Computed values

Compound & Space group & Case & Method & Formation energy per atom [eV/atom] \\
\hline
Co2GaAl4 & Amm2 & - & r2SCAN & -0.37 \\
Hf2N2S & P63/mmc & - & r2SCAN & -2.01 \\
W$_{4}$IrBC$_{3}$ & P6$_{3}$mc, no. 186 & - & r2SCAN & -0.18 \\
SiBN$_{2}$ & P2$_{1}$/c, no. 14 & - & r2SCAN & -1.12 \\
Hf$_{2}$Fe$_{3}$P & P6$_{3}$/mmc, no. 194 & - & r2SCAN & -0.52 \\
NiAlSi & I4/mmm, no. 139 & - & r2SCAN & -0.42 \\
CaYMoO4 & Imma & - & r2SCAN+U & -3.02 \\
K$_{2}$AuAs & Cmcm, no. 63 & - & r2SCAN+rVV10 & -0.60 \\
Cs$_{5}$AgBi$_{2}$ & P6$_{3}$/mmc, no. 194 & no spin & PBE & -0.35 \\
CeCoF$_{6}$ & R$\bar{3}$, no. 148 & - & r2SCAN+U & -3.33 \\
TlSb & Pm$\bar{3}$m, no. 221 & - & r2SCAN+rVV10 & 0.19 \\
LiTlMgTe$_{2}$ & Pmm2, no. 25 & - & r2SCAN & -0.86 \\
Li$_{2}$Zn$_{3}$O$_{4}$ & Pmn2$_{1}$, no. 31 & - & r2SCAN & -1.75 \\
Li$_{4}$Al$_{3}$H$_{13}$ & P$\bar{4}$3m, no. 215 & - & r2SCAN & -0.18 \\
PH$_{2}$Cl$_{2}$ & R3m, no. 160 & - & r2SCAN+D4 & -0.48 \\
Li$_{2}$Ba$_{2}$Ca & I4/mmm, no. 139 & - & r2SCAN & 0.08 \\